First-principles data

InGaZnO4 in a low-density amorphous state at 4.75 g/cm³, O atom (of a hydroxyl; neighbours Zn at 2.09 Å (which has 4 O), Zn at 2.11 Å (4 O), In at 2.26 Å (6 O); H at 0.975 Å; 0.98 Å from the defect) at interstitial H (charge +1; as a hydroxyl; nearest metals Zn at 2.4 Å, In at 2.5 Å, Zn at 2.6 Å, Ga at 3.3 Å and Ga at 3.7 Å), broadening of 1 eV, energy axis shifted so the ZnO peak matches experiment; r²SCAN with a full core hole (remark: such values missed their lab check; a learned potential made the glass); rising-edge energy at 0.25 Mb in the O K-edge absorption spectrum 533.52 eV; O K-edge XAS centroid (528–548 eV) 539.04 eV; E_peak (O K-edge XAS, peak 1 of 3) 535.7 eV; energy position of oxygen K-edge XANES peak 2 of 3 536.9 eV; hν at O K-edge XAS peak 3 of 3 541.3 eV